Calculated properties

BEEF-vdW predicts that TaSiGe2 (P-4m2) (remark: doubtful: the cell and its end members may not have kept one structure) has a formation energy referenced to the F-43m phases of SiGe and TaGe of 152.1 meV atom⁻¹.